First-principles data

Q: What does r2SCAN give for Co5Al in P-62m?
A: The normalized volume derivative of the magnetic moment, (V/M)(dM/dV) is 0.66 and the B is 199 GPa.